aqueous equilibrium [FeCl3(H2O)2]⁻ + Cl⁻ ⇌ [FeCl4]²⁻ + 2 H2O | ωB97M-V/C-PCM//B3LYP-D4 with no outer waters (remark: the same calculation in ωB97M-V/SMD missed its lab check) | log10 of the stability constant at 25 °C 2.9